Simulation summary

| formula | symmetry | case | method | remark | result |
|---|---|---|---|---|---|
| niobium silicide (NbSi2) | P6222 | added Sb atom, kick-out configuration on an Si site | r2SCAN | - | local magnetic moment on Sb 0 μB; trace of the relaxation volume tensor 26.3 Å3; nearest Sb–Nb separation 2.70 Å; nearest Sb–Si separation 2.71 Å |
| W_3 cluster on α-cristobalite SiO2(101) (4.9 Si-H/nm²) | - | - | r2SCAN+rVV10 | this method missed its lab check; reactions weren't searched for, so a lower one may exist | relative energy of the surface-bond-cleaving geometry versus the lowest-lying intact geometry -3.82 eV |
| Si | - | Si(i) center, net spin moment: 0 μB for charge 0, 1 μB for charge -1 | DD-r2SCAN | - | acceptor ionization energy (-/0) 1.04 eV; (-/0) charge transition level below the CBM 0.11 eV |
| m-HfO2 | - | In(Hf)–H(i), net spin moment: 0 μB for charge 0, 1 μB for charge -1 | HSE06 | one charge is never the lowest (negative U); from an extrapolated curve; such barriers missed their lab check, and real ones can be far lower | electron capture barrier Eb (classical, CCD, initial charge state q = 0) 0.18 eV; Marcus-theory energy barrier to electron capture, initial charge 0 0.19 eV |
| amorphous InZnO_x (In/Zn = 1/3) | - | Zn atom (bonded to 4 O; 2.48 Å from the defect) at interstitial H (charge -1; as a hydroxyl; nearest metals Zn at 2.5 Å, In at 2.5 Å, Zn at 2.6 Å, In at 2.7 Å and Zn at 2.7 Å) | r2SCAN | such values missed their lab check; a learned potential made the glass; it may ionize in a larger cell; metals trap two of the electrons, and in HSE06 such forms are almost never as stable as charge +1 | ⁶⁷Zn C_Q -28.6 MHz; asymmetry parameter η of the electric field gradient tensor 0.18 |
| nitrogen on the oxygen site near the interface of a-SiO2 on a-InGaZnO4 | - | 1.3 Å from interface 1 in a-InGaZnO4, coordinated by 1 Ga and 2 In | HISS | one site in one model; a metastable level in HSE06; the glass itself may hold the carrier; includes a wider rearrangement of the stack; not converged with the cell's size; an unsure charge correction; the same calculation in HSE06 missed its lab check | Fermi level above the amorphous InGaZnO4 VBM at which charge states +4 and +3 have equal formation energy 3.35 eV |
| HfSiO4 film on the Si(001) substrate | - | Si atom (bonded to 3 O at 1.60 to 1.65 Å and 1 Si at 2.39 Å; 1.3 Å from the defect's centre; 6.2 Å into the amorphous HfSiO4 from the interface) at an O vacancy (charge 0; 5.7 Å into the amorphous HfSiO4 from the interface) in a stack | PBEsol ΔSCF on HSE06 geometries | atoms' shifts narrowly missed their lab check; one small model of the interface; the frozen core made Si's shifts 12% too large in test molecules | Si 2p BE shift vs. the same atom without the defect -0.50 eV; initial-state component of the Si 2p CLS vs. the same atom in the defect-free cell -0.09 eV; final-state contribution to the Si 2p core-level shift relative to the same atom without the defect -0.41 eV |
| alpha-Al2O3 | R-3c | Li on Al's site, charge -1, spin 1/2, about C1 symmetry, nucleus: O with 3 Al at 1.79 to 1.90 Å and 1 Li at 1.90 Å, 2.95 Å from the atom with the most spin | HSE06 | - | smallest-magnitude principal value of the ¹⁷O hyperfine tensor 1.14 MHz; intermediate-magnitude principal value of the ¹⁷O hyperfine tensor 1.16 MHz; ¹⁷O A-tensor eigenvalue of largest magnitude -9.87 MHz; core-polarization contribution to the ¹⁷O isotropic hyperfine coupling constant 2.78 MHz |
| Ru(0001), with a full layer of H in fcc hollows | - | C atom (in a molecule with no bond to the surface; bonded to 3 H and Si; one of 2 alike) of intact adsorbed SiMe2(NMe2)2, coverage 0.99 per nm² | r2SCAN on r2SCAN+rVV10 geometries | at best metastable, as a reacted form is lower; the hole is probably overscreened in this small cell; a charge-transfer final state, so the main line may lie higher | Bader charge of C with the core hole (hole charge included) -1.38 e; adsorbate's uptake of Bader electrons in response to core ionisation (overstates the charge transfer) 0.47 |
| S substituted for Mo at the coincidence heterointerface between (110)-oriented tetragonal MoSi2 and (0001)-oriented β-Si3N4 | - | solute occupying the most compressed Mo site, one per 0.53 nm², surface cells matched 3:1, rotated by 29.9°, Si3N4 strained 3.1% and 2.8% | r2SCAN | not checked against measurements; an idealized interface, with no sites tried inside the Si3N4 | energy of the segregated solute minus that of the solute on a substitutional site in bulk MoSi2 -4.48 eV |
| bare β-Si3N4(0001) | - | C atom (in C12H9Co2O6; bonded to O and Co; C-O 1.23 Å, C-Co 1.66 Å) of reacted dicobalt hexacarbonyl tert-butylacetylene (split into C12H9Co2O6 (on N and Si) and H (on N)), coverage 0.67 per nm² | r2SCAN on r2SCAN+rVV10 geometries | the surface is metastable, as it has a lower form; other products may be lower | net Bader charge of the carbon atom in the ground state 0.71 e |
| galena (PbS) | Fm-3m | As(i) center | DD-RSH-CAM | - | minimum As–S interatomic distance in charge state +1 2.45 Å; minimum As–S interatomic distance in charge state -1 2.18 Å |
| Co at the Σ3 (112) symmetric tilt boundary with a [1-10] tilt axis in fcc copper | - | occupying Cu lattice sites, 1.6 solutes per nm² | LDA | the solute's site lies off the boundary plane | μ(Co solute) 1.13 μB |
| a-In2O3 | - | In atom (bonded to 5 O at 2.05 to 2.23 Å), non-defective cell, melt-quench realization 7 | r2SCAN | such values missed their lab check, which had only other elements; a learned potential made the glass | ¹¹⁵In quadrupolar coupling constant C_Q 303 MHz; asymmetry parameter η of the electric field gradient tensor 0.79 |
| SiH2(NHtBu)2 adsorbed on 4H-SiC(0001), with one H on each top Si atom | - | adsorbed as the whole molecule, 0.64 per square nanometre | r2SCAN+rVV10 | - | minimum nonbonded H(ads)···H(surf) distance 2.29 Å |
| Mo(110) (clean surface) | - | N atom (bonded to 2 C and Hf) of intact adsorbed Hf(NEtMe)4, adsorbed at a surface density of 0.65 × 10¹⁴ per cm² | r2SCAN+rVV10 | - | bond distance R(N–C) 1.45 Å; bond distance R(N–Hf) 2.08 Å; height h above the top non-H atom of the adsorbate-free slab 4.8 Å |
| m-ZrO2 | - | Mg(Zr)–N(O), ground-state structure at each charge state q | DD-r2SCAN | the supercell may bias an open shell's anisotropy; not checked against measurements | algebraically smallest eigenvalue of Pij, the elastic dipole tensor, in the 0 charge state (positive if the crystal expands) -4.6 eV; second-largest principal component of the elastic dipole tensor for charge state 0 (positive if the defect expands the lattice) 0.7 eV; largest principal value of the elastic dipole tensor in charge state 0 (positive for lattice expansion) 5.8 eV |
| gallium nitride (GaN) | - | Sn(Ga)–H(i), spin-polarized, total moment 0 μB at charge state +2 and 1 μB at charge state +1, not the lowest-energy structure but a metastable one at charge state +2 | HSE06 | one charge is never the lowest (negative U); the pair isn't bound at some charges; such values missed their lab check | Franck–Condon shift dFC in charge state +2, from the geometry of charge state +1 1.39 eV |
| amorphous Ga2O3 | - | Ga atom (neighbours O at 1.83, 1.94, 2.03 and 2.06 Å; H at 1.62 Å; nearest metal Ga at 3.06 Å; 1.62 Å from the defect) at an O vacancy holding two H (charge 0; as two H on metals; the missing O was bonded to 3 Ga; nearest metals Ga at 1.6 Å, Ga at 2.0 Å, Ga at 2.1 Å, Ga at 3.0 Å and Ga at 3.6 Å) | HSE06 on r2SCAN geometries | such values missed their lab check; a learned potential made the glass | ⁷¹Ga quadrupole coupling constant (C_Q) -36.0 MHz; asymmetry parameter η of the electric field gradient tensor 0.31 |
| clean AlN(10-10) | - | ordered monolayer of the carboxylic acid C12H25NO2 (R-COOH → RCOO* + H*, R = 11-aminoundecyl, H* on a surface anion) | rev-vdW-DF2 | this kind of calculation missed its lab check | packing density with the lowest energy per molecule among 2.59, 3.24 and 4.32 3.24 molecules/nm² |
| interstitial Au impurity in hydrogenated silicon nitride dielectric (amorphous SiN:H, [H] = 20 at.%) | - | q = 0, average of the lowest-energy sites of the cells | r2SCAN | this method missed its lab check; the glass is a bond-switching model; the guest binds to a flaw of the glass in some cells | NN distance around Au 2.09 Å |
| ScF3(100) at its sixfold site | - | reaction Sc* + 3 F* + H(Me2amd)(g) → Sc vacancy + ScF2(Me2amd)(g) + HF(g) (Me2amd = N,N'-dimethylacetamidinate) at a top Sc atom (originally bonded to 6 F), 1.62 nm² cell | rev-vdW-DF2//r2SCAN+rVV10 | r2SCAN+rVV10 missed its lab check on which materials etch; includes a rearrangement of the surface; the vacancy's form may be peculiar to r2SCAN+rVV10 | overall reaction energy per removed atom 4.28 eV |
| amorphous GaZnO_x (Ga/Zn = 1/2) | - | Zn atom (bonded to 4 O; 2.20 Å from the defect) at an O vacancy (charge +2; the missing O was bonded to 4 Zn; nearest metals Zn at 2.2 Å, Zn at 2.6 Å, Zn at 2.8 Å, Ga at 3.1 Å and Zn at 3.3 Å) | r2SCAN | such values missed their lab check; a learned potential made the glass; includes a lasting rearrangement of the glass | ⁶⁷Zn C_Q -21.2 MHz; asymmetry parameter η of the electric field gradient tensor 0.52 |
| a-InGaZnO (In:Ga:Zn = 2:1:1) | - | Ga atom (bonded to 5 O; 3.37 Å from the defect) at an O vacancy with one H 3.1 Å away (charge -1; as H on metal; the missing O was bonded to 1 Ga and 2 Zn; the metals nearest to the vacant site are Zn at 1.6 Å, Ga at 1.6 Å, Zn at 2.2 Å, Zn at 2.6 Å and In at 3.3 Å) | LAK on r2SCAN geometries | such values missed their lab check; a learned potential made the glass; the structure isn't a minimum in HSE06; it may ionize in a larger cell; metals trap two of the electrons, and in HSE06 such forms are almost never as stable as charge +1 | ⁷¹Ga quadrupole coupling constant (C_Q) 14.2 MHz |
| a-InGaZnO (In:Ga:Zn = 1:1:2) | - | O atom (neighbours Ga at 1.87 Å (which has 3 O), Zn at 1.90 Å (4 O), In at 2.06 Å (6 O); 2.95 Å from the defect) at an O vacancy with one H 2.1 Å away (charge -1; as H on metal; the missing O was bonded to 1 Ga and 3 Zn; the metals nearest to the vacant site are Ga at 1.5 Å, Zn at 1.7 Å, Zn at 1.8 Å, Zn at 2.0 Å and Zn at 3.3 Å) | LAK ΔSCF on r2SCAN geometries | not checked against measurements; a learned potential made the glass; it may ionize in a larger cell; metals trap two of the electrons, and in HSE06 such forms are almost never as stable as charge +1; without the cell's charged background, about 0.2 eV higher per unit of positive charge | ΔBE(O 1s) relative to the O mean in the defect-free film -0.76 eV |
| clean ZrN(100) | - | ordered monolayer of the carboxylic acid C7H6O2 (R-COOH → RCOO* + ½ H2, R = phenyl), areal density 3.18 nm⁻², 1-molecule supercell | BEEF-vdW on rev-vdW-DF2 geometries | not checked against measurements | energy change per molecule on reaction of the gas with the uncoated surface (negative if energy is released) -3.01 eV; work function of the bare surface 2.71 eV |